DFT results

r²SCAN+rVV10 run on freestanding (100)-oriented tetragonal ZrO₂ (P42/nmc) thin film with a thickness of 8 cation layers, indices referred to a 3.6 × 3.6 × 5.2 Å cell, 3 O adsorbed as peroxide per 37 Å² surface cell on each side (remark: not checked against measurements; it may have no barrier to the lower form; only metastable) finished: mean bond length of O bound to 3 cations (at the face with the higher vacuum level) = 2.09 Å, mean Bader charge of O bound to 3 cations (at the face with the higher vacuum level) = -1.30 e, mean bond length of peroxide O bound to 1 cation (at the face with the higher vacuum level) = 2.04 Å, mean Bader charge of peroxide O bound to 1 cation (at the face with the higher vacuum level) = -0.54 e, mean bond length of peroxide O bound to 3 cations (at the face with the higher vacuum level) = 2.24 Å, mean Bader charge of peroxide O bound to 3 cations (at the face with the higher vacuum level) = -0.79 e
r²SCAN+rVV10 run on freestanding (101)-oriented tetragonal Hf₀.₅Zr₀.₅O₂ (P42/nmc) thin film with a thickness of 3 cation layers, indices on the 3.6×3.6×5.2 Å cell, Hf/Zr in alternate planes, in-plane lattice optimized, area normalization to the as-cut cell, no passivation (remark: not checked against measurements) finished: mean bond length of O bound to 3 cations (at the face with the lower vacuum level) = 2.14 Å, mean Bader charge of O bound to 3 cations (at the face with the lower vacuum level) = -1.33 e, mean bond length of O bound to 4 cations (at the face with the lower vacuum level) = 2.19 Å, mean Bader charge of O bound to 4 cations (at the face with the lower vacuum level) = -1.35 e
r²SCAN+rVV10 run on freestanding GeO₂ thin film with (001) surfaces and 10 cation layers derived from the orthorhombic α-PbO₂-type structure (Pbcn), pristine surface, indexed using lattice parameters 4.3, 5.3 and 4.8 Å (remark: not checked against measurements) finished: mean bond length of O bound to 3 cations (at the surface) = 1.91 Å, mean Bader charge of O bound to 3 cations (at the surface) = -1.27 e